When the aqueous cleavage of the Si-O bond of Si(CH3)2(CH2OC(O)(C(CH3)(=CH2)))-OCH2CH3 by acid hydrolysis with H3O⁺ (extra explicit waters: 3, etchant: 1 M, mechanism: associative) is calculated with r2SCAN-D4/SMD//B3LYP-D4 (remark: this method missed its lab check), the Gibbs energy barrier at 25 °C (largest rise from the reactants or any minimum reached first) is 69.1 kJ/mol and the log10 of the Eyring rate per bond in s⁻¹ (25 °C, 1 mol/L of etchant) is 0.7.
When an N atom (bonded to 3 Si at 1.78 to 1.84 Å; 2.4 Å from the defect's centre; 2.5 Å into the amorphous Si3N4 from the interface) at an N vacancy (charge -1; 3.3 Å into the amorphous Si3N4 from the interface) in a stack of Si3N4 on (001)-oriented Si is calculated with HSE06 ΔSCF (remark: atoms' shifts narrowly missed their lab check; one small model of the interface), the core-level N 1s binding-energy shift (relative to the mean line inside the amorphous Si3N4 without the defect) is -0.55 eV.